zircon-type ScVO$_{4}$(110) surface, slab thickness = 4.8 Å / GGA-PBEsol / ionization potential 7.8 eV
In$_{2}$Ga$_{2}$BAs$_{5}$(100) surface (space group I$\bar{4}$m2), slab thickness = 4.0 Å / GGA-PBEsol / ionization potential 4.7 eV
ordered Cd$_{0.6}$Zn$_{0.4}$S(100) surface (space group Imm2), slab thickness = 4.0 Å / HSE / ionization potential 6.7 eV
PbO2 (space group Pnma), (100) surface, 8.1 Å film / r²SCAN / ionization potential 7.2 eV
ZrSnSe4, sheet / HSE / ionization potential 6.6 eV
Y$_{2}$OBr$_{2}$, freestanding sheet / TASK / ionization potential 4.1 eV
CsCdAs(100) surface (space group P4/nmm), slab thickness = 9.2 Å / HISS / ionization potential 3.2 eV
ordered Cd$_{0.4}$Zn$_{0.6}$Se(100) surface (space group I$\bar{4}$m2), slab thickness = 6.1 Å / GGA-PBEsol / ionization potential 5.5 eV
Hg$_{2}$SiS$_{4}$(101) surface (space group I$\bar{4}$2m), slab thickness = 15.1 Å / LDA / ionization potential 6.4 eV
Tl$_{2}$MnSnTe$_{4}$(100) surface (space group I$\bar{4}$2m), slab thickness = 4.2 Å / HSE (remark: not the ground state) / ionization potential 5.4 eV
Cu$_{2}$GeS$_{3}$(010) surface (space group Fdd2), slab thickness = 16.7 Å / HSE / ionization potential 5.8 eV
La$_{2}$NBi(100) surface (space group P4/nmm), slab thickness = 4.8 Å / HSE (remark: doubtful: this k-mesh is coarse for a metal) / ionization potential 3.3 eV
Ag$_{2}$TeI$_{4}$(100) surface (space group I4/m), slab thickness = 16.0 Å / N12-SX / ionization potential 6.5 eV
In3Al2AsSb4 (space group I-4m2), (100) surface, 8.9 Å film / GGA-PBEsol / ionization potential 4.6 eV
Rb$_{3}$LuF$_{6}$(010) surface (space group C2/m), slab thickness = 9.9 Å / GGA-PBEsol / ionization potential 6.6 eV
SnGe2Se2Te (space group Cmc21), (110) surface, 17.1 Å film / GGA-PBEsol / ionization potential 4.4 eV
alpha-quartz GeO$_{2}$(10$\bar{1}$1) surface (space group P3$_{1}$21), slab thickness = 13.8 Å / HISS / ionization potential 9.4 eV
SrScCuTe3 (space group Cmcm), (110) surface, 12.1 Å film / HSE / ionization potential 4.9 eV
ordered Cs$_{0.75}$Na$_{0.25}$Te(010) surface (space group Immm), slab thickness = 6.5 Å / r²SCAN / ionization potential 3.0 eV
Cu2SiS2Se (space group Imm2), (010) surface, 16.5 Å film / vdW-DF-cx / ionization potential 4.6 eV
SrSbAsO$_{6}$(11$\bar{2}$0) surface (space group P312), slab thickness = 7.7 Å / r²SCAN / ionization potential 7.4 eV
RhPCl$_{2}$, arsenic replacing phosphorus in a sheet, 1 of 9 replaced / HSE03 (remark: doubtful) / ionization potential 7.6 eV
BaSrCdAs$_{2}$(100) surface (space group Cmc2$_{1}$), slab thickness = 9.0 Å / HSE / ionization potential 3.9 eV
Ag$_{2}$CdSiSeTe$_{3}$(010) surface (space group Cm), slab thickness = 8.8 Å / r²SCAN / ionization potential 5.5 eV
ZrS$_{2}$Br$_{2}$, neutral vacancy on the sulfur sublattice (site 2 of 2) in a sheet, supercell of 30 atoms / r2SCAN+D3(BJ)-ATM (remark: doubtful) / ionization potential 6.4 eV
Sn2PtS4Se2 (space group Cm), sheet, 1 layer / HISS (remark: doubtful) / ionization potential 6.9 eV
Sn$_{3}$TeSe$_{8}$ (space group R$\bar{3}$m), freestanding sheet, 1-layer / LDA / ionization potential 5.8 eV
ordered In$_{0.6}$Ga$_{0.2}$Al$_{0.2}$Sb(100) surface (space group Imm2), slab thickness = 6.8 Å / HSE / ionization potential 4.9 eV
Mg2HgZn2Te5 (space group Imm2), (100) surface, 6.7 Å film / GGA-PBEsol / ionization potential 5.3 eV
FrLiZnPo$_{2}$(100) surface (space group I$\bar{4}$m2), slab thickness = 9.1 Å / r²SCAN / ionization potential 4.3 eV
WMo$_{2}$Se$_{4}$Te$_{2}$, sulfur replacing selenium (site 2 of 4) in a sheet, 1 of 12 replaced / GGA-PBEsol (remark: doubtful) / ionization potential 5.4 eV
Zr$_{2}$TiSe$_{6}$ (space group P$\bar{3}$1m), freestanding sheet, 1-layer / vdW-DF3-opt2 / ionization potential 5.5 eV